First-principles data

| Crystal | Method | Remark | Thermodynamic energy threshold E_thr at 0 K [eV] |
|---|---|---|---|
| the gas-phase dissociative electron attachment e⁻ + Ta(NEt2)2 → Ta(NEt2) + NEt2⁻ | PBE0-D3(BJ)//ωB97X-D3(BJ) | not checked against measurements | 3.33 |
| the gas-phase ion-pair formation e⁻ + TaF5(NH3) → TaF5⁻ + NH3⁺ + e⁻ | B2GP-PLYP-D3(BJ)//ωB97X-D3(BJ) | not checked against measurements | 10.30 |
| dissociation of an isolated AsH(NH₂) molecule into As(NH₂) and H⁻ upon capture of a free electron | ωB97M-V//ωB97X-D3(BJ) | not checked against measurements; a ground state's spin is unsure | 2.14 |
| dissociation of an isolated CFI₃ molecule into CFI₂ and I⁻ upon capture of a free electron | CCSD(T)//ωB97X-D3(BJ) | not checked against measurements | -1.15 |